Calculated properties

Cr2NPtV (space group P4/mmm) / r2SCAN / real part of the dielectric function at 633 nm 2.9 / imaginary part of the dielectric function at 633 nm 23